First-principles data

LDA run on Al4P3 (R-3m), in the Sn4P3 lattice (remark: doubtful) finished: density of states within about 0.2 eV of the Fermi level = 0.401 states/eV per atom
PBE run on RbPb2PBr2 (P-6m2), -2% biaxial strain in the (0001) plane finished: calculated smallest direct gap = 0.425 eV
PBEsol run on ordered CdS0.5Se0.5 (P63mc), in the Hg2SSe lattice finished: lowest optical phonon at the zone centre (negative if imaginary) = 27.70 cm⁻¹
PBEsol run on CuCdInO3 (P3m1) finished: volume = 12 Å³/atom
PBE run on ordered Cd0.5Zn0.5S (P3m1) finished: lowest optical phonon at the zone centre (negative if imaginary) = 34.21 cm⁻¹
PET-OMAD-S (machine-learned potential) run on ordered In0.75Ga0.25S (I422) (remark: without LO-TO splitting) finished: highest zone-center phonon = 335 cm-1
PBE+U run on Gd4N2Se3 (Pnnm) finished: largest spin moment on one atom = 6.870 μB
PBEsol run on InGaAlN3 (Cc) finished: formation energy = -0.7 eV/atom